First-principles data

Compound, Space group, Theory, Result
Y2Co5P2, P4/mmm, PET-OMat-S (machine-learned potential), shear modulus (VRH average) 78.35 GPa; Young's modulus (Voigt–Reuss–Hill average) 194.0 GPa; elastic tensor component C11 228.7 GPa; elastic tensor component C12 64.49 GPa; elastic tensor component C13 82.88 GPa; elastic tensor component C33 194.3 GPa
FeCo2PtN, No. 123, SevenNet-0 (machine-learned potential), cell volume per atom 10.7 Å³ per atom